Q: What does r2SCAN+rVV10 give for Rb<sub>2</sub>SrCeBr<sub>8</sub> (No. 10)?
A: The mean Bader charge (Rb) is 0.86 e, the mean Bader charge (Sr) is 1.60 e, the mean Bader charge (Ce) is 2.06 e and the mean Bader charge (Br) is -0.67 e.

Q: What does r2SCAN give for Gd<sub>2</sub>AlGe<sub>6</sub> (No. 12)?
A: The mean Bader charge (Gd) is 1.50 e, the mean Bader charge (Al) is 1.71 e and the mean Bader charge (Ge) is -0.78 e.

Q: What does r2SCAN give for BaIr<sub>2</sub>Zn (No. 166)?
A: The mean Bader charge (Ba) is 1.30 e, the mean Bader charge (Ir) is -0.79 e and the mean Bader charge (Zn) is 0.29 e.

Q: What does r2SCAN give for Ba2SrGa (P4/mmm)?
A: The mean Bader charge (Ba) is 0.90 e, the mean Bader charge (Sr) is -0.17 e and the mean Bader charge (Ga) is -1.63 e.